Relaxed structures from a DFT study of interstitial H near the interface of GeO2 on Ge(001)

They can include metastable forms and reference structures, such as a clean host or a free molecule. Learned potentials proposed many of the starting structures, and made any amorphous part.

A periodic cell (Ge124H7O63, charge -1), relaxed in HSE06:
194
Lattice="11.3532 0 0 0 11.3532 0 0.4811 -0.3806 28.5721" pbc="T T T"
O 5.333 4.499 0.149
H 4.319 9.345 0.12
Ge 3.498 4.351 0.184
O 5.805 0.523 0.58
O 8.562 8.261 0.85
O 3.384 2.646 0.912
H 11.191 5.434 1.063
Ge 7.113 1.476 1.315
Ge 1.977 7.476 1.379
Ge 9.707 9.541 1.351
Ge 2.04 1.649 1.464
Ge 3.837 9.185 1.546
Ge 10.229 4.357 1.57
Ge 7.434 7.113 1.675
H 4.894 3.922 2.472
Ge 3.071 5.545 2.531
Ge 0.147 8.472 2.692
Ge 8.548 11.288 2.655
Ge 0.252 2.766 2.788
Ge 3.057 11.189 2.769
Ge 5.866 2.837 2.928
Ge 5.727 8.353 2.892
Ge 8.748 5.595 3.04
Ge 10.107 1.277 4.092
Ge 1.647 4.269 4.142
Ge 4.494 1.258 4.216
Ge 4.364 6.847 4.224
Ge 1.531 9.882 4.193
Ge 7.192 9.878 4.174
Ge 10.222 7.056 4.276
Ge 7.319 4.14 4.366
Ge 3.027 2.756 5.54
Ge 8.775 2.69 5.639
Ge 2.989 8.397 5.57
Ge 8.685 8.471 5.573
Ge 0.125 11.267 5.616
Ge 5.829 5.548 5.693
Ge 0.246 5.588 5.661
Ge 5.869 11.252 5.688
Ge 1.583 1.361 6.976
Ge 10.15 4.162 7.042
Ge 7.27 7.037 7.004
Ge 4.407 9.814 7.024
Ge 7.313 1.316 7.07
Ge 4.419 4.113 7.07
Ge 1.621 7.011 7.077
Ge 10.075 9.853 7.056
Ge 2.988 -0.079 8.392
Ge 8.686 5.599 8.4
Ge 5.852 8.424 8.45
Ge 8.692 -0.094 8.511
Ge 0.205 2.75 8.46
Ge 5.867 2.722 8.467
Ge 3.027 5.572 8.485
Ge 0.159 8.418 8.452
Ge 4.409 1.306 9.847
Ge 7.283 4.192 9.836
Ge 1.601 9.849 9.831
Ge 10.143 1.333 9.889
Ge 1.602 4.152 9.907
Ge 4.462 6.996 9.886
Ge 10.085 6.99 9.864
Ge 7.25 9.835 9.905
Ge 8.717 2.803 11.246
Ge 0.211 -0.116 11.279
Ge 5.785 -0.107 11.287
Ge 3.037 2.725 11.311
Ge 5.864 5.559 11.295
Ge 11.507 5.578 11.284
Ge 3.031 8.45 11.258
Ge 8.676 8.403 11.305
Ge 7.214 1.408 12.569
Ge 1.599 7.024 12.636
Ge 1.639 1.263 12.721
Ge 4.439 4.165 12.74
Ge 10.116 4.171 12.744
Ge 7.245 6.981 12.727
Ge 10.142 9.823 12.686
Ge 4.391 9.844 12.772
Ge 8.638 -0.019 13.886
Ge 5.866 2.73 14.142
Ge 11.581 2.694 14.082
Ge 2.976 5.616 14.082
Ge 0.244 8.4 14.127
Ge 5.79 8.378 14.149
Ge 8.689 5.612 14.156
Ge 3 -0.111 14.278
Ge 7.325 9.875 15.307
Ge 10.072 1.262 15.375
Ge 1.637 4.129 15.488
Ge 4.532 1.275 15.645
Ge 7.273 4.175 15.561
Ge 4.279 7.032 15.621
Ge 10.19 6.976 15.554
Ge 1.564 9.783 15.733
Ge 9.181 8.959 16.562
Ge 10.899 10.781 16.73
Ge 8.957 2.897 16.788
Ge 6.034 -0.215 16.897
Ge 3.346 3.043 16.907
Ge 11.36 5.276 16.882
Ge 5.65 5.462 16.871
O 10.111 4.106 17.313
Ge 2.956 8.404 17.289
O 4.505 4.256 17.504
H 6.919 0.629 17.811
H 0.605 5.659 18.216
O 6.408 6.42 18.166
O 8.43 8.829 18.172
O 8.464 2.168 18.331
O 10.822 0.154 18.362
O 2.55 2.463 18.378
Ge 4.713 9.728 18.382
O 2.108 7.444 18.595
O 10.692 7.507 19.336
O 3.981 11.073 19.265
O 6.752 3.901 19.568
O 5.535 8.732 19.604
Ge 6.375 7.212 19.723
Ge 9.21 8.4 19.665
O 1.11 9.734 19.685
Ge 8.25 3.014 19.831
Ge 0.967 8.003 19.811
Ge 11.09 10.791 19.919
Ge 2.621 2.949 20.048
O 9.642 3.982 20.192
O 3.857 4.15 20.281
O 1.125 3.728 20.441
O 7.971 7.46 20.429
O 9.726 9.846 20.507
Ge 5.511 4.41 20.706
Ge 3.988 0.221 20.92
O 5.638 6.135 20.897
O 11.534 0.699 20.995
O 2.891 1.559 21.058
O 8.03 1.918 21.167
O 5.603 0.719 21.344
Ge 10.978 3.881 21.304
O 1.216 7.604 21.488
O 3.528 10.222 21.901
Ge 6.569 1.931 22.127
O 10.929 5.418 22.067
O 5.887 3.541 22.172
O 10.722 2.734 22.58
O 5.67 8.386 22.605
Ge 11.284 1.091 22.676
Ge 0.409 6.737 22.791
Ge 4.426 9.488 23.198
O 10.122 -0.021 23.28
O 10.406 7.53 23.607
O 1.332 1.019 23.708
O 3.439 2.861 23.674
O 7.677 6.393 23.715
O 6.952 1.554 23.763
Ge 6.092 7.149 23.795
O 1.696 6.284 23.877
H 3.905 3.625 24.025
O 4.637 6.139 23.983
O 3.23 8.63 24.127
O 5.044 10.821 24.134
Ge 2.122 2.268 24.641
Ge 9.212 6.693 24.616
Ge 3.162 6.947 24.584
O 7.924 10.39 24.579
Ge 6.558 0.114 24.659
Ge 9.522 -0.28 24.907
O 1.017 3.579 24.919
O 10.049 5.226 25.072
O 6.015 8.196 25.198
O 10.408 9.771 25.621
H 9.493 0.988 25.736
Ge 11.235 4.327 26.001
O 8.69 7.583 26.034
O 2.796 1.562 26.086
O 6.415 0.648 26.309
O 3.054 6.707 26.303
O 1.622 10.29 26.438
Ge 7.057 7.962 26.563
O 10.422 2.997 26.808
O 0.491 7.779 26.908
Ge 11.509 9.474 26.917
Ge 2.645 0.161 27.107
O 0.797 5.168 27.226
O 6.364 6.562 27.325
O 4.185 10.743 27.41
Ge 1.727 6.659 27.492
O 6.878 9.427 27.49
Ge 5.918 10.909 27.569
O 8.338 4.521 27.652
Ge 9.412 3.257 28.234
Ge 7.005 5.358 28.447
O 8.527 1.76 28.534
O 10.809 9.934 28.45
O 1.803 0.619 28.556

A periodic cell (Ge124H7O63, charge -1), relaxed in HSE06:
194
Lattice="11.3532 0 0 0 11.3532 0 0.4811 -0.3806 28.5721" pbc="T T T"
O 5.042 4.815 0.144
H 4.318 9.319 0.079
O 5.955 0.644 0.651
O 3.114 2.858 0.846
O 8.577 8.212 0.82
H 11.146 5.422 1.033
Ge 2.018 7.435 1.319
Ge 7.455 1.586 1.386
Ge 9.744 9.46 1.352
Ge 1.946 1.666 1.467
Ge 4.275 4.016 1.532
Ge 10.153 4.33 1.482
Ge 3.848 9.172 1.51
Ge 7.445 7.098 1.675
H 8.588 2.577 2.104
Ge 0.17 8.373 2.682
Ge 3.017 11.172 2.726
Ge 8.563 11.166 2.652
Ge 0.14 2.747 2.756
Ge 5.84 2.706 2.832
Ge 2.934 5.627 2.755
Ge 5.719 8.338 2.872
Ge 8.719 5.543 3.01
Ge 10.043 1.229 4.073
Ge 4.432 1.24 4.192
Ge 1.529 4.181 4.19
Ge 7.175 9.838 4.179
Ge 1.495 9.862 4.165
Ge 7.201 4.122 4.281
Ge 4.379 6.893 4.291
Ge 10.18 7.004 4.265
Ge 2.978 2.709 5.553
Ge 8.679 2.669 5.57
Ge 2.942 8.409 5.586
Ge 8.653 8.428 5.573
Ge 11.441 11.251 5.598
Ge 5.805 5.52 5.708
Ge 0.179 5.561 5.686
Ge 5.83 11.236 5.66
Ge 1.54 1.315 6.987
Ge 7.269 1.296 7.049
Ge 10.071 4.109 7.017
Ge 7.249 7.004 7.016
Ge 4.384 9.806 7.023
Ge 10.046 9.825 7.04
Ge 4.374 4.087 7.064
Ge 1.584 6.987 7.074
Ge 2.959 -0.106 8.4
Ge 0.147 2.715 8.443
Ge 8.652 5.559 8.406
Ge 5.821 8.399 8.444
Ge 11.476 8.394 8.447
Ge 5.828 2.695 8.457
Ge 2.989 5.547 8.481
Ge 8.656 11.235 8.488
Ge 4.376 1.284 9.847
Ge 7.242 4.16 9.835
Ge 1.568 9.819 9.83
Ge 10.1 1.302 9.883
Ge 1.553 4.124 9.889
Ge 4.428 6.972 9.879
Ge 10.052 6.961 9.858
Ge 7.219 9.815 9.893
Ge 8.68 2.774 11.243
Ge 5.756 -0.13 11.282
Ge 11.529 -0.14 11.271
Ge 2.997 2.705 11.299
Ge 5.829 5.536 11.29
Ge 11.474 5.553 11.278
Ge 2.999 8.424 11.255
Ge 8.644 8.38 11.295
Ge 7.181 1.382 12.57
Ge 1.568 6.997 12.631
Ge 1.606 1.242 12.713
Ge 4.403 4.142 12.732
Ge 10.082 4.146 12.737
Ge 7.214 6.959 12.719
Ge 10.111 9.799 12.679
Ge 4.361 9.821 12.765
Ge 8.608 -0.044 13.881
Ge 5.832 2.71 14.136
Ge 11.55 2.672 14.076
Ge 2.946 5.595 14.079
Ge 8.659 5.591 14.149
Ge 5.762 8.357 14.142
Ge 11.569 8.378 14.118
Ge 2.971 -0.129 14.269
Ge 7.298 9.851 15.304
Ge 10.043 1.24 15.368
Ge 1.609 4.106 15.482
Ge 10.164 6.955 15.544
Ge 4.501 1.255 15.642
Ge 7.242 4.154 15.554
Ge 4.253 7.012 15.615
Ge 1.538 9.764 15.723
Ge 9.157 8.936 16.555
Ge 10.872 10.759 16.72
Ge 8.931 2.879 16.781
Ge 3.319 3.025 16.906
Ge 11.336 5.259 16.873
Ge 5.624 5.445 16.867
Ge 6.012 11.123 16.89
O 10.082 4.094 17.299
Ge 2.937 8.396 17.279
O 4.478 4.239 17.498
H 6.9 0.624 17.794
H 0.583 5.643 18.207
O 6.381 6.409 18.156
O 8.414 8.803 18.168
O 10.787 0.135 18.349
O 8.452 2.162 18.331
O 2.521 2.458 18.379
Ge 4.697 9.716 18.381
O 2.085 7.447 18.587
O 10.681 7.5 19.349
O 3.963 11.057 19.265
O 6.756 3.904 19.573
O 5.516 8.716 19.599
Ge 6.355 7.194 19.719
Ge 9.191 8.384 19.665
O 1.084 9.742 19.695
Ge 8.253 3.015 19.83
Ge 0.956 8.009 19.811
Ge 11.053 10.789 19.914
Ge 2.608 2.936 20.052
O 9.643 3.991 20.188
O 3.864 4.114 20.285
O 7.953 7.439 20.422
O 1.125 3.736 20.452
O 9.694 9.837 20.502
Ge 5.512 4.393 20.717
Ge 3.983 0.218 20.917
O 5.615 6.122 20.894
O 11.467 0.716 20.979
O 2.856 1.533 21.047
O 8.04 1.91 21.157
O 5.597 0.739 21.31
Ge 10.974 3.897 21.308
O 1.24 7.6 21.479
O 3.544 10.222 21.91
Ge 6.583 1.914 22.124
O 10.936 5.434 22.075
O 5.905 3.529 22.181
O 10.707 2.752 22.584
O 5.696 8.394 22.605
Ge 11.243 1.099 22.666
Ge 0.429 6.752 22.79
Ge 4.455 9.498 23.202
O 10.078 0.004 23.294
O 3.445 2.817 23.636
O 10.437 7.578 23.59
O 1.306 1.002 23.677
O 6.995 1.52 23.746
O 7.714 6.431 23.729
Ge 6.127 7.18 23.815
O 1.718 6.299 23.879
H 3.959 3.528 24.028
O 4.679 6.158 23.998
O 3.258 8.639 24.131
O 5.078 10.832 24.128
Ge 2.125 2.233 24.607
Ge 9.247 6.757 24.617
Ge 3.194 6.955 24.577
Ge 6.586 0.114 24.693
O 7.958 10.387 24.672
Ge 9.556 -0.259 24.949
O 1.047 3.571 24.879
O 10.107 5.305 25.072
O 6.049 8.249 25.199
O 10.544 9.834 25.614
H 9.533 1.005 25.779
O 2.795 1.499 26.032
Ge 11.272 4.338 25.952
O 8.732 7.661 26.029
O 6.412 0.712 26.308
O 3.079 6.713 26.298
Ge 7.1 8.059 26.569
O 1.773 10.165 26.571
O 10.379 3.045 26.708
O 0.482 7.746 26.938
Ge 11.574 9.463 26.947
Ge 2.704 0.165 27.138
O 0.87 5.119 27.196
O 6.4 6.656 27.323
Ge 1.742 6.632 27.457
O 6.915 9.505 27.511
O 8.157 4.443 27.614
O 4.263 10.875 27.566
Ge 6.019 -0.311 27.665
Ge 9.342 3.231 28.125
O 8.51 1.703 28.318
Ge 6.958 5.423 28.441
O 1.777 0.679 28.523
O 10.845 9.9 28.473

A periodic cell (Ge248H13O126, charge +1), relaxed in HSE06:
387
Lattice="11.3532 11.3532 0 -11.3532 11.3532 0 0.4811 -0.3806 28.5721" pbc="T T T"
H -7.062 9.311 0.033
H 4.278 9.313 0.049
O 4.987 16.195 0.129
O -6.087 15.922 0.334
O 5.812 11.839 0.57
Ge -4.028 12.329 0.717
O -2.802 8.237 0.813
O 3.148 14.176 0.833
H -5.179 14.507 0.757
O -2.755 19.597 0.793
H -0.213 5.441 1.03
O -8.191 14.219 0.955
H -0.204 16.754 0.978
Ge 1.942 7.53 1.258
Ge -1.624 9.476 1.329
Ge 7.188 12.693 1.305
Ge 2.009 18.749 1.287
Ge -1.566 20.834 1.316
Ge 1.971 12.993 1.444
O -4.834 13.857 1.43
Ge -1.201 4.381 1.522
Ge -7.532 9.143 1.464
Ge 3.836 9.193 1.489
Ge -9.432 13.047 1.477
Ge 4.264 15.375 1.515
Ge -1.158 15.673 1.493
Ge -3.874 18.472 1.637
Ge 4.109 4.184 1.657
Ge -3.923 7.103 1.654
Ge -2.833 11.201 2.619
Ge 8.603 11.191 2.645
Ge 0.146 8.432 2.69
Ge -8.377 11.148 2.683
Ge 3.043 11.184 2.73
Ge 0.18 14.094 2.748
Ge 0.182 19.714 2.665
Ge 0.121 2.771 2.771
Ge 2.782 5.801 2.787
Ge -5.659 8.339 2.84
Ge 5.724 8.353 2.826
Ge 5.894 14.119 2.822
Ge 2.923 16.973 2.758
Ge -2.639 5.592 3.031
Ge -2.613 16.912 2.984
Ge -5.723 14.303 3.092
Ge -4.228 9.853 4.15
Ge -1.328 12.639 4.05
Ge 10.046 12.611 4.098
Ge 1.501 4.212 4.201
Ge 1.499 9.898 4.161
Ge 7.178 9.855 4.152
Ge -6.953 12.507 4.205
Ge 4.483 12.605 4.171
Ge 1.533 15.538 4.199
Ge 1.489 21.202 4.159
Ge -4.117 4.152 4.308
Ge 4.378 6.945 4.279
Ge -1.166 7.039 4.273
Ge 4.371 18.251 4.278
Ge -1.154 18.358 4.26
Ge -4.079 15.549 4.366
Ge -8.369 14.089 5.543
Ge 3.006 14.074 5.539
Ge -2.663 2.686 5.607
Ge 2.942 8.446 5.597
Ge -2.705 8.467 5.557
Ge 0.059 11.264 5.578
Ge -2.652 14.034 5.621
Ge -2.694 19.794 5.553
Ge 2.943 19.763 5.59
Ge 0.091 22.602 5.593
Ge 0.171 5.593 5.71
Ge -5.521 11.222 5.692
Ge 5.849 11.243 5.66
Ge -5.568 16.924 5.728
Ge 0.188 16.92 5.696
Ge 5.795 16.891 5.705
Ge 1.539 1.33 6.973
Ge -1.274 4.134 7.04
Ge -4.107 7.025 7
Ge 7.253 7.041 7.021
Ge -6.978 9.797 7.04
Ge 4.388 9.832 7.028
Ge 10.043 9.835 7.034
Ge -1.32 9.852 7.038
Ge 1.534 12.692 6.956
Ge -1.261 15.485 7.047
Ge 1.591 7.014 7.08
Ge -4.09 12.658 7.063
Ge 7.273 12.656 7.06
Ge -6.979 15.46 7.068
Ge 4.378 15.454 7.066
Ge 1.588 18.349 7.082
Ge -2.705 5.587 8.412
Ge 0.118 8.419 8.447
Ge -8.397 11.262 8.401
Ge 2.949 11.271 8.393
Ge -2.704 16.936 8.415
Ge 0.121 19.761 8.448
Ge 0.159 2.729 8.452
Ge 2.988 5.567 8.491
Ge -5.526 8.402 8.457
Ge 5.825 8.426 8.456
Ge 8.664 11.245 8.498
Ge -2.697 11.251 8.506
Ge -5.527 14.068 8.466
Ge 0.168 14.08 8.457
Ge 5.83 14.063 8.462
Ge 2.994 16.91 8.491
Ge -4.113 4.179 9.836
Ge -9.789 9.834 9.829
Ge 1.566 9.841 9.826
Ge -6.98 12.653 9.846
Ge 4.37 12.658 9.842
Ge -4.112 15.533 9.84
Ge -1.246 1.313 9.889
Ge 1.56 4.139 9.897
Ge -6.922 6.978 9.889
Ge -1.298 6.982 9.858
Ge 4.434 6.988 9.883
Ge -4.132 9.824 9.902
Ge 7.225 9.834 9.904
Ge -1.245 12.671 9.89
Ge 1.565 15.491 9.903
Ge -1.297 18.333 9.863
Ge -2.672 2.79 11.246
Ge -2.67 14.145 11.249
Ge 0.181 -0.129 11.283
Ge 3.002 2.718 11.31
Ge 0.123 5.571 11.282
Ge 5.831 5.552 11.302
Ge -8.354 8.438 11.258
Ge -2.703 8.392 11.306
Ge 2.998 8.442 11.255
Ge 8.648 8.395 11.306
Ge -5.595 11.242 11.284
Ge 0.181 11.226 11.284
Ge 5.756 11.248 11.283
Ge 3.005 14.07 11.314
Ge 0.126 16.923 11.285
Ge 5.832 16.898 11.305
Ge 1.578 7.006 12.63
Ge -4.166 12.747 12.571
Ge 7.185 12.75 12.576
Ge 1.579 18.359 12.637
Ge 1.614 1.253 12.719
Ge 4.41 4.149 12.739
Ge -1.268 4.162 12.739
Ge -4.132 6.969 12.726
Ge 7.22 6.974 12.726
Ge -1.23 9.801 12.687
Ge 10.121 9.803 12.688
Ge 1.615 12.607 12.72
Ge -1.266 15.518 12.741
Ge 4.413 15.5 12.745
Ge -6.991 9.837 12.763
Ge 4.363 9.841 12.762
Ge -2.737 11.319 13.88
Ge 8.615 11.321 13.885
Ge 0.206 2.69 14.079
Ge 2.953 5.608 14.088
Ge -5.588 8.371 14.142
Ge 0.227 8.377 14.124
Ge 5.763 8.374 14.142
Ge 0.21 14.045 14.08
Ge -5.513 14.068 14.144
Ge 2.956 16.957 14.093
Ge 0.225 19.735 14.126
Ge -2.694 5.598 14.16
Ge 5.84 14.069 14.154
Ge -2.693 16.957 14.157
Ge -8.373 11.238 14.277
Ge 2.979 11.239 14.28
Ge -4.057 9.867 15.302
Ge 7.291 9.87 15.306
Ge -1.3 12.61 15.357
Ge 10.052 12.611 15.366
Ge 1.607 4.127 15.488
Ge -1.191 6.967 15.548
Ge 1.609 15.478 15.497
Ge -4.108 4.164 15.568
Ge 4.259 7.034 15.615
Ge -6.844 12.617 15.649
Ge -4.109 15.52 15.555
Ge -1.193 18.326 15.55
Ge 4.265 18.38 15.617
Ge 1.544 9.773 15.717
Ge 4.502 12.622 15.657
Ge 1.542 21.131 15.717
Ge -2.199 8.951 16.553
Ge 9.151 8.956 16.558
Ge -0.473 10.777 16.705
Ge 10.88 10.779 16.718
Ge -2.416 2.885 16.786
Ge -2.416 14.241 16.769
Ge 3.323 3.042 16.905
Ge -0.021 5.273 16.885
Ge 5.631 5.464 16.871
Ge -5.332 11.132 16.899
Ge 6.016 11.137 16.902
Ge 3.319 14.398 16.928
Ge -0.023 16.63 16.885
Ge 5.632 16.813 16.887
O -1.27 4.103 17.305
Ge 2.943 8.405 17.283
O -1.279 15.464 17.294
Ge 2.942 19.755 17.27
O 4.487 4.253 17.49
O 4.481 15.611 17.511
H -4.437 11.984 17.798
H 6.914 11.989 17.798
H 0.578 5.65 18.221
O -4.959 6.398 18.188
O 6.383 6.42 18.166
O -2.933 8.8 18.165
O 8.419 8.809 18.172
H 0.569 16.997 18.226
O -0.511 11.503 18.332
O 10.834 11.496 18.35
O -2.884 13.514 18.314
O 8.469 13.503 18.328
O 2.537 2.463 18.378
Ge -6.648 9.71 18.382
Ge 4.705 9.723 18.394
O 2.538 13.83 18.408
O 2.091 7.431 18.569
O 2.086 18.786 18.556
O -7.388 11.063 19.249
O 3.984 11.068 19.284
O -0.668 18.848 19.345
O -0.666 7.495 19.351
O -5.847 8.706 19.609
O 5.523 8.724 19.613
O 6.783 15.24 19.591
O -4.563 15.274 19.558
Ge -4.981 7.199 19.742
Ge 6.372 7.208 19.728
Ge -2.146 8.399 19.662
O 1.117 9.721 19.68
Ge -2.147 19.747 19.665
O 1.112 21.073 19.695
Ge 0.967 7.991 19.8
Ge 8.28 14.348 19.833
Ge -3.07 14.374 19.809
Ge 0.967 19.341 19.792
Ge -0.252 10.787 19.889
Ge 11.093 10.781 19.908
Ge 2.636 2.956 20.045
Ge 2.648 14.304 20.08
O -1.677 3.962 20.184
O -1.667 15.327 20.177
O 3.889 4.139 20.256
O 3.906 15.479 20.313
O -3.386 7.473 20.44
O 7.968 7.457 20.433
O 1.16 3.764 20.457
O 9.724 9.845 20.497
O -1.626 9.859 20.476
O 1.173 15.107 20.513
Ge 5.557 15.74 20.746
Ge -5.816 15.757 20.694
O -5.676 6.115 20.94
O 5.654 6.126 20.911
Ge -7.364 11.575 20.899
Ge 4.015 11.574 20.937
O 0.201 12.065 20.945
O 0.18 0.701 20.974
O -8.457 12.914 21.051
O 2.91 12.903 21.077
O -3.299 13.257 21.124
O 8.079 13.241 21.161
Ge -0.35 3.882 21.305
O -5.741 12.05 21.318
Ge -0.359 15.227 21.321
O 5.636 12.053 21.358
O 1.252 7.576 21.471
O 1.258 18.901 21.454
O -7.824 10.227 21.89
O 3.562 10.228 21.934
O -0.428 5.41 22.091
Ge 6.629 13.246 22.135
Ge -4.759 13.265 22.076
O -0.43 16.743 22.133
O -5.446 14.871 22.152
O 5.952 14.86 22.205
O -0.575 2.737 22.591
O -5.65 8.404 22.581
O 5.716 8.361 22.594
Ge -0.052 12.421 22.63
O -0.637 14.057 22.577
Ge -0.054 1.081 22.656
Ge 0.443 6.724 22.775
Ge 0.443 18.081 22.773
Ge -6.91 9.493 23.168
Ge 4.48 9.469 23.195
O -1.184 11.264 23.215
O 10.119 11.348 23.276
O 3.432 2.855 23.629
O -0.887 7.535 23.62
O 3.523 14.133 23.644
O -0.895 18.909 23.593
O 1.342 0.967 23.699
O -3.629 6.412 23.705
O 1.34 12.349 23.678
O -4.345 12.872 23.701
O -3.626 17.734 23.712
Ge 6.132 7.116 23.771
Ge -5.212 7.172 23.766
O 7.063 12.826 23.753
O 1.726 6.258 23.87
O 1.719 17.646 23.887
H 3.933 3.58 24.012
O 4.679 6.103 23.97
H 4.012 14.873 24.015
O 4.694 17.503 23.962
O -8.092 8.629 24.11
O 3.285 8.605 24.127
O -6.297 10.809 24.135
O 5.149 10.756 24.16
Ge 3.204 6.918 24.549
Ge 3.212 18.296 24.544
Ge 2.161 2.203 24.614
Ge -2.095 6.698 24.601
O -3.4 10.365 24.565
Ge -4.764 11.449 24.599
Ge 2.164 13.593 24.579
Ge -2.09 18.071 24.586
O 8.05 10.324 24.689
Ge 6.671 11.4 24.663
Ge -1.803 11.076 24.838
O 1.108 14.958 24.82
Ge 9.64 11.072 24.935
O 1.049 3.489 24.981
O -1.278 5.226 25.092
O -1.264 16.62 25.11
O 6.046 8.146 25.192
O -5.284 8.227 25.171
O -0.931 9.8 25.622
H -1.829 12.371 25.618
O -0.617 21.242 25.588
H 9.575 12.328 25.777
Ge -0.02 15.691 25.909
Ge -0.107 4.287 25.989
O -2.61 7.58 26.034
O -8.427 12.787 25.983
O -2.6 18.974 26.013
O 2.779 12.89 26.051
O -4.894 12.039 26.234
O 3.071 6.683 26.282
O 6.489 11.946 26.313
O 3.123 18.061 26.274
Ge 7.103 7.921 26.537
Ge -4.241 8 26.529
O 1.676 10.214 26.47
O -9.382 10.094 26.741
O -0.847 14.363 26.692
O -0.989 3.01 26.804
O 0.458 7.756 26.9
Ge 0.164 9.467 26.9
O 0.527 19.107 26.956
Ge 0.342 20.831 26.957
Ge 2.661 11.503 27.076
O 0.827 5.123 27.22
O 6.463 6.448 27.248
Ge -8.54 11.552 27.185
O 0.902 16.472 27.178
O -4.964 6.62 27.299
Ge 1.709 6.638 27.404
O 4.204 10.763 27.428
Ge 1.788 17.975 27.42
O 6.846 9.337 27.527
O -4.423 9.444 27.507
Ge 5.943 10.862 27.548
Ge -5.196 11.044 27.627
O -3.267 4.335 27.659
O -3.217 15.5 27.69
O -6.955 11.094 27.82
Ge -1.856 14.458 28.117
Ge -2.022 3.223 28.208
O -2.402 12.778 28.25
Ge -4.424 5.406 28.433
O -0.533 9.901 28.449
Ge -4.288 16.674 28.445
O 1.803 11.968 28.522
O -9.544 12.152 28.483
O 8.597 13.009 28.543
O -0.455 21.281 28.453
